Computed values

Compound & Case & Method & Remark & Result \\
\hline
thermal atomic layer deposition of Ir on Ir(111) using IrH(CO)$_4$ and 1,3-cyclohexadiene & doses: 10 Pa for 2 s then 100 Pa for 10 s, with 5 s purges, chd: 1,3-cyclohexadiene & a mean-field microkinetic model on rev-vdW-DF2 (worse than guessing on published processes) & this model missed its lab check; the model has no sink for the precursor's carbon, so any that stays limits growth; unlimited, CVD-like growth from an endless supply of gas & net number of Ir atoms deposited per unit area per cycle at 100 °C 4.4 atoms/nm² \\
two-step thermal ALD of IrSi on the Si termination of IrSi(011) (axis convention b < a < c) with the IrCl3 half-cycle followed by the Si3H8 half-cycle & doses: 10 Pa for 2 s then 100 Pa for 10 s, with 5 s purges & a mean-field microkinetic model on rev-vdW-DF2 (worse than guessing on published processes) & this model missed its lab check; growth from the precursor alone may be false; some by-products' volatility is assumed; saturation is unsure, as dense layers rebuild the surface; self-limited growth, off the film's composition; growth may be false, as a reactant would probably just condense & net number of Ir atoms deposited per unit area per cycle at 100 °C 2.9 atoms/nm²; net number of Si atoms deposited per unit area per cycle at 100 °C 0.00 atoms/nm² \\